Calculated properties

r2SCAN's harmonic phonons run on rhombohedral Ag3TaTe3Se [R3m] finished: band-gap ZPR (fixed lattice, r2SCAN phonons) = -26 meV, band gap renormalization at room temperature (fixed lattice, r2SCAN phonons) = -99 meV
r2SCAN+U run on Ba6Nd2YMo3O18 [C2/m] finished: Gibbs free energy of OH adsorption = -0.55 eV, η_OER = 1.85 V, reaction Gibbs energy ΔG of the OH-to-O step = 0.39 eV, distance of the descriptor ΔG(*O) − ΔG(*OH) from 1.6 eV = 1.21 eV
r²SCAN run on tetragonal ThGeTe [I4/mmm] finished: bulk modulus = 78 GPa
HSE06 run on Ge3Ir2Te3 [R-3] finished: calculated minimum direct band gap = 0.89 eV
r²SCAN run on orthorhombic tungsten diboride [Pmmn] finished: net magnetic moment μ = 0.00 μB/atom
HSE06 run on Cs2KGdH6 [Fm-3m] finished: calculated minimum direct band gap = 3.56 eV, calculated band-gap energy (incl. SOC) = 3.52 eV, calculated density = 3.37 g/cm^3, formation energy with respect to competing phases = 76 meV per atom
r²SCAN run on tetragonal Nb4N5 [I4/m], (130) face finished: WF = 3.33 eV
derived from a search for surface states (r2SCAN) run on tetragonal BeAl2SiP4 [I-4] finished: surface band gap as a percentage of the bulk gap at the semi-local level = 69 %
r²SCAN run on CuAlTeS [Cc] finished: net magnetic moment μ = 0.00 μB/atom
HSE06 run on triclinic Al2Ge2O7 [P-1] finished: calculated minimum direct band gap = 5.35 eV
optB86b-vdW run on PbBi2O4 [P2] finished: calculated density = 8.97 g/cm^3, formation energy with respect to competing phases = 39 meV per atom
r²SCAN run on trigonal CsRbHf4Zr4N10 [P-3m1] finished: bulk modulus = 50 GPa